{"formula": "zinc substituting for hafnium near the interface of amorphous HfO2 on amorphous In3GaZn2O8", "case": "interface 2, depth 0.9 Å into a-HfO2, 8 oxygen neighbors", "xc": "r2SCAN", "remark": "one site in one model; includes a wider rearrangement of the stack; involves a charge at which the stack's own anions bond to each other; the same calculation in HSE06 missed its lab check", "effective correlation energy U (charge 0) [eV]": 0.70, "effective correlation energy U (charge -1) [eV]": -0.23}
{"formula": "monoclinic HfO2", "sg": "P21/c", "case": "Nb on Hf's site next to a vacancy of O, charge -3, spin 1, on the O site with 3 Hf at a mean 2.08 Å, about C1 symmetry, nucleus: O with 2 Hf at 1.99 to 2.06 Å and 1 Nb at 2.10 Å, 2.1 Å from the atom with the most spin", "xc": "r²SCAN on HSE06 geometries", "remark": "the ground state is unsure", "quadrupole coupling eQVzz/h of ¹⁷O [MHz]": -1.08, "net spin on the atom (in its Voronoi cell) [electrons]": 0.081}